A Pb atom occupying an In lattice site (PbIn) (site 2 of 2) in Ti12AgIn3 in P4/mmm, no. 123 (1/6 substitution) was studied in GGA-PBEsol, where its substitution energy equals 0.3 eV.

Au substituting for Pt (next to 3 Ge, 5 Pt and 2 Si) in Pt6Ge3Si in C2/m (1 in 18) was studied in OFR2 (remark: doubtful: it includes the strain energy of another functional's geometry), where its substitution energy equals 0.9 eV.